## LiC12 in P6/mmm, sheet, 1 layer
r2SCAN results
density of states at the Fermi energy: 0.182 states/eV per atom

## FeTi₂S₂Se₂(001) surface in C2/m, 10.5 Å film
PBEsol results
remark: doubtful
density of states at the Fermi energy: 0.508 states/eV per atom

## PtNiGe2 in Pmn21, (100) surface, 3.7 Å film
optB88-vdW results
density of states at the Fermi energy: 0.357 states/eV per atom

## TaSnSe₄ in P2/m, 2D sheet, 4 layers
LDA results
density of states at the Fermi energy: 0.479 states/eV per atom